Task: estimate the r2SCAN ΔSCF result for an O atom (neighbours Zn at 1.93 Å (which has 4 O), Zn at 2.01 Å (4 O), In at 2.17 Å (5 O), In at 2.43 Å (5 O)) in amorphous InGaZnO4 of low density (5.53 g/cm³) (defect-free, quenched sample 1) (remark: not checked against measurements; a learned potential made the glass).
Answer: core-level O 1s binding-energy shift (relative to its element's mean in the defect-free film) 0.06 eV

Q: What does r²SCAN give for Sc- and Ta-codoped o-ZrO2 (Pca2₁), Sc at 6.25% and Ta at 6.25% of the cation sublattice (no applied stress, one SQS realization with cell contents Zr28Sc2Ta2O64) (remark: not checked against measurements)?
A: The Hill bulk modulus is 201 GPa and the Hill shear modulus is 105 GPa.

Q: What does transition-state theory on optB88-vdW//r2SCAN+rVV10 give for the reaction Mo(PhEt)* + H2 → Mo(H2)* + PhEt (with further changes of bonds, with the co-reactant's H-H bond parted) on amorphous Si3N4 with 4.3 NH2 and 4.3 NH per nm², carrying the product of Mo(PhEt)2 → Mo(PhEt)* + PhEt (1.16 nm² slab cell, gas phase at 10 Pa) (remark: not checked against measurements; a lower path may exist; its edge-sharing tetrahedra may be unusually reactive; one patch of a glass that a learned potential made; other bonds change too; the precursor's own reaction is doubtful; the saddle covers only part of the step; the slab has a lower form)?
A: The Arrhenius activation energy of the reaction from the adsorbed state (250 °C) is 1.53 eV, the log10 of the rate constant of the reaction from the adsorbed state in s⁻¹ (250 °C) is -3.1, the log10 of the reverse rate constant in s⁻¹ (250 °C) is 0.9 and the log10 of the reaction probability per collision (250 °C) is -15.8.

Q: What does HSE give for a vacant O site with 2 additional H near the a-SiO2/a-InGaZnO4 interface (model #2) (1.2 Å into the a-InGaZnO4 from interface 1) (remark: one site in one model; the passivant doesn't stay bonded at the defect)?
A: The net spin moment (charge state +3) is 1 μB and the largest Hirshfeld spin of one atom, on Zn (charge state +3) is 0.31 μB.